{"formula": "α-cristobalite SiO2(101) with a single-silanol density of 4.9 nm⁻²", "case": "band of the symmetric Ga-C stretch of CH3 bonded to Ga (mixed with the Ga-O stretch of O bonded to Ga and Si; motion of the slab's own bonds; 2 modes per cell) at the reacting site after the step O-SiMe3* + GaMe3 → O-GaMe2* + SiMe4 (earlier: SiMe3(NMe2) binds at O-H and loses NMe2 as HNMe2), A_cell = 1.6 nm²", "xc": "rev-vdW-DF2", "remark": "not checked against measurements; the product may have lower forms; less sure, as it couples to atoms that were held", "infrared intensity (per cell, field normal to the surface) [km/mol]": 11}